Ti₃Ir₂Pt in P4/mmm / r²SCAN+SOC / density of states within about 0.2 eV of the Fermi energy: 0.949 states/eV per atom
Mo₄Cr (110) in I4/m, film 4.9 angstroms in thickness / DFT (PBEsol) / density of states within about 0.2 eV of the Fermi energy: 1.017 states/eV per atom
Ti₄SnN₂O (112̄0) in P6̄m2, film 7.6 angstroms in thickness / r2SCAN meta-GGA / density of states within about 0.2 eV of the Fermi energy: 0.569 states/eV per atom
HfPt₂, (101)-oriented film, ~13 Å slab cut parallel to {301} of the tetragonal parent structure, with Ni occupying the outermost Pt sites / r2SCAN meta-GGA / density of states within about 0.2 eV of the Fermi energy: 0.481 states/eV per atom
CoSe₂ (001) in Fd3̄m, film 4.8 angstroms in thickness / HSE06 hybrid DFT / density of states within about 0.2 eV of the Fermi energy: 0.507 states/eV per atom
MgPdAuZn (110) in F4̄3m, film 8.8 angstroms in thickness / HSE06 hybrid DFT / density of states within about 0.2 eV of the Fermi energy: 0.300 states/eV per atom
VMo₃Ga₂C₂ (112̄0) in P3m1, film 7.5 angstroms in thickness / HSE06 hybrid DFT / density of states within about 0.2 eV of the Fermi energy: 0.459 states/eV per atom
YRh₄Ge₂ (001) in P4₂/mnm, film 9.6 angstroms in thickness / optB88-vdW / density of states within about 0.2 eV of the Fermi energy: 0.948 states/eV per atom
SrCo₄Ge₆ (001) in I4̄2m, film 12.8 angstroms in thickness / r2SCAN meta-GGA / density of states within about 0.2 eV of the Fermi energy: 0.512 states/eV per atom
Ti2NbB4 in Immm, (010) surface, 8.1 Å film / HSE12+SOC / density of states within about 0.2 eV of the Fermi energy: 0.219 states/eV per atom
MnPd₂Ga in I4/mmm / r2SCAN meta-GGA / density of states within about 0.2 eV of the Fermi energy: 0.412 states/eV per atom / average v_F: 5.803 10⁵ m/s / spin polarization near the Fermi level: -17.60 % / maximum local spin moment: 4.141 μ_B
Ag4Zn5Al in P4/mmm, (110) surface, 7.9 Å film / DFT-LDA / density of states within about 0.2 eV of the Fermi energy: 0.325 states/eV per atom
MgPd₅Ag₄ in P4/mmm / r²SCAN+rVV10 / density of states within about 0.2 eV of the Fermi energy: 0.244 states/eV per atom
L12 MnNi3 in Pm-3m, (311) surface, 4.2 Å film / vdW-DF / density of states within about 0.2 eV of the Fermi energy: 1.162 states/eV per atom / spin polarization near the Fermi level: -35.32 % / maximum local spin moment: 3.880 μ_B
BaTiH₄ (112̄0) in R3̄m, film 8.6 angstroms in thickness / BLYP / density of states within about 0.2 eV of the Fermi energy: 0.359 states/eV per atom
MgNb₂Ir₃ (110) in P4/mmm, film 6.2 angstroms in thickness / HSE06 hybrid DFT / density of states within about 0.2 eV of the Fermi energy: 0.507 states/eV per atom
Hf₃SiN, (110)-oriented film, around 10 Å in thickness, indices relative to the ordered structure's axes, outermost Hf exchanged for Zr / vdW-DF2 / density of states within about 0.2 eV of the Fermi energy: 0.821 states/eV per atom
V₅Pd (100) in C2/m, film 8.9 angstroms in thickness / HSE06 hybrid DFT / density of states within about 0.2 eV of the Fermi energy: 0.567 states/eV per atom
LaAuZnAs₂ in P3m1 / r²SCAN+SOC / density of states within about 0.2 eV of the Fermi energy: 0.047 states/eV per atom
Ca6Zn5Ga in Cmmm, (010) surface, 7.6 Å film / SG4 (remark: doubtful) / density of states within about 0.2 eV of the Fermi energy: 0.859 states/eV per atom
Au₃AgZn₄ (112̄0) in R3̄m, film 6.6 angstroms in thickness / optPBE-vdW / density of states within about 0.2 eV of the Fermi energy: 0.297 states/eV per atom
Ti₂MoAl (110) in P4/mmm, film 13.7 angstroms in thickness / DFT (PBEsol) / density of states within about 0.2 eV of the Fermi energy: 0.957 states/eV per atom
Ag3Sn in Imm2, (100) surface, 6.3 Å film / DFT-LDA / density of states within about 0.2 eV of the Fermi energy: 0.290 states/eV per atom
Rb₄Hg₂O (010) in C2/m, film 6.3 angstroms in thickness / DFT-LDA / density of states within about 0.2 eV of the Fermi energy: 0.608 states/eV per atom
Nb₂Mo₃Si₁₀ (010) in Fmmm, film 8.0 angstroms in thickness / r2SCAN meta-GGA / density of states within about 0.2 eV of the Fermi energy: 0.426 states/eV per atom
Sc5GaTe4 in I4/m, (100) surface, 9.1 Å film / r2SCAN meta-GGA / density of states within about 0.2 eV of the Fermi energy: 0.671 states/eV per atom
YZrPSe (112̄0) in R3m, film 5.7 angstroms in thickness / DFT-LDA / density of states within about 0.2 eV of the Fermi energy: 0.566 states/eV per atom
MgRh₂Al (110) in P4/mmm, film 10.6 angstroms in thickness / SCAN+rVV10 / density of states within about 0.2 eV of the Fermi energy: 0.365 states/eV per atom
Ba₃In₂Ge₄ (001) in C2/m, film 17.4 angstroms in thickness / r²SCAN+SOC / density of states within about 0.2 eV of the Fermi energy: 0.170 states/eV per atom
YIrSi₃ (100) in I4mm, film 4.2 angstroms in thickness / HSE06 hybrid DFT / density of states within about 0.2 eV of the Fermi energy: 0.468 states/eV per atom
Hf2ZrNbS8 in Pm, sheet, 1 layer / r²SCAN+D3(BJ) / density of states within about 0.2 eV of the Fermi energy: 0.333 states/eV per atom
Sc₆FeSe₂ (101̄0) in P6̄2m, film 19.0 angstroms in thickness / DFT (PBEsol) / density of states within about 0.2 eV of the Fermi energy: 1.058 states/eV per atom